DFT results

| crystal | symmetry | theory | remark | conduction-band effective mass [mₑ] |
|---|---|---|---|---|
| NaInCl4 | I-4 | DFT-r2SCAN | - | 0.73 |
| ZnSr3O4 | Cmmm | DFT-r2SCAN | - | 0.33 |
| CaSr2Ra3Se3Te3 | Cm | N12 | doubtful | 0.41 |
| AgGeSeF | P4/nmm | DFT (LDA) | - | 0.57 |
| Ca3Mg2Cu2P4 | P-3m1 | optPBE-vdW | - | 0.48 |
| Pd3Rb2Se4 | Fmmm | rev-vdW-DF2 | - | 0.64 |
| Al3BN2P2 | P-4m2 | DFT-HSE06 | - | 0.36 |
| magnesium metasilicate (MgSiO3) | Pmma | r2SCAN+rVV10 | - | 0.43 |
| ordered Cs0.2K0.8H | C2/m | DFT (LDA) | - | 0.54 |
| LiSb3O4F2 | Amm2 | DFT-PBEsol | doubtful | 0.50 |
| Zn3Mg2Se3S2 | Cm | TASK | - | 0.25 |
| BiIrTe | Pca2_1 | BEEF-vdW | doubtful: the gap is so narrow that the bands may be inverted | 0.17 |
| Ag2AlGaS4 | I-4 | DFT-PBEsol | - | 0.18 |
| Sn3CaO4 | P-62c | DFT-r2SCAN | - | 0.58 |
| KRbO | F-43m | MVS | - | 0.41 |
| Zn3Cd2S4Se | R3m | AK13 | - | 0.27 |
| Al4In2As3PSb2 | C2 | optB88-vdW | - | 0.07 |
| CdPbSSe | P3m1 | mBJ | - | 0.30 |
| NbGaBa2O6 | Fm-3m | mBEEF | doubtful | 1.81 |
| InRuSr2O6 | Fm-3m | SCAN+rVV10 | not the ground state | 1.63 |
| AuCs2F | R-3m | DFT-HSE06 | - | 0.44 |
| H2GaBr5 | P1 | r2SCAN+D3(BJ) | - | 0.76 |
| PbSi7C8 | P-4m2 | optB88-vdW | - | 0.34 |
| AuYSr2O6 | Fm-3m | DFT-r2SCAN | doubtful | 0.48 |